At the r2SCAN level, a neutral Se vacancy (site 3 of 3) in Y6ZnSe5 in C2/m (36-atom cell) shows an average outward movement of the atoms coordinating the defect site of -0.029 Å and a maximum host-atom displacement of 0.047 Å.
At the r2SCAN level, a neutral vacancy on the In sublattice in In$_{2}$PAs in P3m1 (supercell of 36 atoms) shows an average outward movement of the atoms coordinating the defect site of 0.132 Å and a maximum host-atom displacement of 0.648 Å.